PET-OMat-S (machine-learned potential) predicts that Ag3Cu3P2S8 (P1) has an E<sub>f</sub> of -0.24 eV per atom.

r²SCAN+rVV10 gives monoclinic CoCr<sub>6</sub>Mo<sub>2</sub>Nb<sub>2</sub>Ni (P2/m, no. 10) an E<sub>f</sub> of 0.15 eV per atom.

DFT (LDA) gives orthorhombic K<sub>2</sub>PdSe<sub>2</sub> (Cmc2<sub>1</sub>, no. 36) (remark: doubtful: it includes the strain energy of another functional's geometry) an E<sub>f</sub> of -0.89 eV per atom.

RPA@r²SCAN gives monoclinic AlAsIn<sub>2</sub>P<sub>2</sub> (Cm, no. 8) an E<sub>f</sub> of -0.45 eV per atom.

DFT (r2SCAN) gives monoclinic BaIn<sub>4</sub>Sb<sub>2</sub> (C2/m, no. 12) (remark: doubtful: it includes the strain energy of another functional's geometry) an E<sub>f</sub> of -0.37 eV per atom.

DFT (r2SCAN) predicts that monoclinic CoPtSn (C2/m, no. 12) (remark: doubtful: it includes the strain energy of another functional's geometry) has an E<sub>f</sub> of -0.11 eV per atom.

PET-MAD-S 1.6 (machine-learned potential) gives Sc4Po3Te (Pm-3m) an E<sub>f</sub> of -0.97 eV per atom.

DFT (PBEsol) gives orthorhombic C<sub>2</sub>CrLa (Amm2, no. 38) an E<sub>f</sub> of -0.11 eV per atom.